Simulation summary

## SrPbBiTaO6 (Amm2), 2 + 2 superlattice
r2SCAN results
remark: doubtful
effective mass of electrons: 0.94 m_0